a-InGaZnO4 (cooling rate 3 K/ps), Zn atom (bonded to 4 O at 1.86 to 2.10 Å), defect-free, melt-quenched sample 8 by LAK on r2SCAN geometries (remark: such values missed their lab check; a learned potential made the glass) => quadrupole coupling C_Q of ⁶⁷Zn -30.8 MHz
corundum-type gallium oxide, interstitial Co (Co_{i}) by DD-RSH-CAM (remark: a lower state may be missing; less sure for a partly filled d or f shell; the host's gap may be too wide; this method missed its lab check) => transition level above valence band (+3/+2) 2.07 eV, transition level below conduction band (+3/+2) 3.83 eV, transition level above valence band (+2/+1) 5.51 eV, transition level below conduction band (+2/+1) 0.39 eV